- InGaZnO4 with an amorphous structure, In atom (neighbours O at 2.10, 2.17, 2.21, 2.30 and 2.57 Å; nearest metal Zn at 3.05 Å; 1.95 Å from the defect) with the most spin in its sphere at an O vacancy holding one H (charge 0; as H on metal; the missing O was bonded to 2 In and 1 Zn; nearest metals In at 2.0 Å, In at 2.0 Å, Zn at 2.2 Å, Ga at 2.9 Å and Ga at 3.0 Å): HSE06 on r²SCAN geometries (remark: not checked against measurements; a learned potential made the glass; it may ionize in a larger cell; this method's Ga and In couplings were 30 to 70% too small in two measured radicals; the isotropic part lacks core polarization; this form is never the stable one in HSE06) A_iso(¹¹⁵In) 2696 MHz, smallest-magnitude principal value of the ¹¹⁵In hyperfine tensor 2626 MHz, intermediate-magnitude principal value of the ¹¹⁵In hyperfine tensor 2630 MHz, ¹¹⁵In A-tensor principal value (largest by absolute value) 2833 MHz